Simulation summary

## Zr₂N₂Se (P6₃/mmc, #194)
r2SCAN meta-GGA results
ε(0): 22.9

## CuPdYSi₂ (I4̄m2, #119)
r2SCAN meta-GGA results
maximum phonon energy: 55 meV